According to HISS, cobalt at an interstitial site (Co(i)) in alpha-Al2O3 (space group R-3c, rhombohedral) (total magnetic moment 1 μB for q = 0 and 0 μB for q = -1) (remark: one charge is never the lowest (negative U); a lower electronic state was found; one vibration describes it poorly; such values missed their lab check) has a Huang–Rhys S of the final charge state 0 after a vertical transition at the geometry of charge state -1 of 53, an effective phonon energy ħΩ in charge state 0, along the 0/-1 configuration coordinate of 33 meV, a Huang–Rhys S of the final charge state -1 after a vertical transition at the geometry of charge state 0 of 57, an effective phonon energy ħΩ in charge state -1, along the 0/-1 configuration coordinate of 35 meV and a photoluminescence linewidth at 0 K for recombination of a valence-band hole with the defect in charge state -1 of 0.55 eV.
At the DD-r2SCAN level, Se on O's site in alpha-quartz SiO2 (space group P3221) (net spin 2 μB at charge +2 and 1 μB at charge +1, in a metastable form at charge +2) (remark: one vibration describes it poorly; such values missed their lab check) shows a Huang–Rhys S of the final charge state +2 after a vertical transition at the geometry of charge state +1 of 46, an effective phonon energy ħΩ in charge state +2, along the +2/+1 configuration coordinate of 54 meV, a Huang–Rhys S of the final charge state +1 after a vertical transition at the geometry of charge state +2 of 44 and an effective phonon energy ħΩ in charge state +1, along the +2/+1 configuration coordinate of 34 meV.